Calculated properties

formula, space group, case, method, remark, result
rhombohedral LaNiAl4Ge2, R-3m, -, r2SCAN, -, density of states within about 0.2 eV of the Fermi energy 0.197 states/eV per atom
FePt, C2/m, "(100) surface, 4.3 Å film", vdW-DF2, -, density of states within about 0.2 eV of the Fermi energy 0.895 states/eV per atom; spin polarization near the Fermi level -58.79 %; maximum site-projected spin moment 3.026 μB
hexagonal Au3Ag3Ga(10-11) surface, P63/m, 7.6 Å thick, HSE06, -, density of states within about 0.2 eV of the Fermi energy 0.348 states/eV per atom
tetragonal Pt2Ni3Al5(101) surface, P4/mmm, 8.7 Å thick, r2SCAN+rVV10, -, density of states within about 0.2 eV of the Fermi energy 0.429 states/eV per atom
orthorhombic BaAuSn(100) surface, Imm2, 9.9 Å thick, MS0, -, density of states within about 0.2 eV of the Fermi energy 0.342 states/eV per atom
tetragonal MnFe3(100) surface, I4/mmm, 6.9 Å thick, HSE06, -, density of states within about 0.2 eV of the Fermi energy 0.343 states/eV per atom; spin polarization near the Fermi level -35.13 %; maximum site-projected spin moment 4.031 μB
tetragonal Ca6AuAg(100) surface, I4/mmm, 7.8 Å thick, PBEsol, doubtful, density of states within about 0.2 eV of the Fermi energy 1.027 states/eV per atom
tetragonal TiVW(100) surface, P4/nmm, 6.2 Å thick, r2SCAN+SOC, -, density of states within about 0.2 eV of the Fermi energy 1.171 states/eV per atom
monoclinic MnSnSe4, P2/m, "2D form, 3L", r2SCAN, -, density of states within about 0.2 eV of the Fermi energy 0.170 states/eV per atom; spin polarization near the Fermi level 39.37 %; maximum site-projected spin moment 3.412 μB
Sc2Pt2Ga3Al, Cm, "(010) surface, 4.2 Å film", PBEsol, -, density of states within about 0.2 eV of the Fermi energy 0.772 states/eV per atom
cubic HfCoNiIn(110) surface, F-43m, 8.7 Å thick, HSEsol, -, density of states within about 0.2 eV of the Fermi energy 0.388 states/eV per atom; spin polarization near the Fermi level -12.22 %; maximum site-projected spin moment 1.667 μB
tetragonal Hf2ZnIn(110) surface, P4/mmm, 6.4 Å thick, r2SCAN+SOC, -, density of states within about 0.2 eV of the Fermi energy 0.942 states/eV per atom